We ran derived from HSE06 and from an estimate of the branch point (r2SCAN) on Zn3Se2S (space group Cc) and found that its shifted height of the branch point above the conduction-band bottom is -1.051 eV.

When rhombohedral ordered ZnSe$_{0.25}$S$_{0.75}$ (space group R3m) is calculated with derived from HSE06 and from an estimate of the branch point (r2SCAN), the shifted height of the branch point above the conduction-band bottom is -1.265 eV.